Simulation summary

Calculations on the loss of one Cr atom from Cr(PF₃) to give PF₃ in the gas phase with ωB97M-V//ωB97X-D3(BJ) (remark: not checked against measurements) yield a D_0 of -0.02 eV.